In3PAs2 (C2), C2 order with 56% unlike pairs | DFT-PBE | energy measured from that of the C2 ordering with an unlike-pair fraction of 50% 0.877 meV/atom
Cu2Ga2S3Se (C2), C2 order with 42% unlike pairs | PET-OMat-S+D3(BJ) (machine-learned potential) | energy measured from that of the C2 ordering with an unlike-pair fraction of 50% 3.866 meV/atom